DFT results

We ran r2SCAN+rVV10//rev-vdW-DF2 on the SiH$_3$I adsorbate on the silicon-terminated (111) face of C54-structured TiSi$_2$ already covered by 15.4 additional silicon atoms per square nanometer (slab cell with a surface area of 1.36 nm²) (remark: the same calculation in rev-vdW-DF2 missed its lab check on clean surfaces; the layer is metastable) and found that its chemisorption or physisorption energy (negative if bound) is -0.48 eV.
When an isolated pair of neutral F and Mn atoms (lowest electronic state found, positive if the Mn end is positive) is calculated with scalar-relativistic r2SCAN, the dipole moment at R = 1.5 Å is -0.18 D.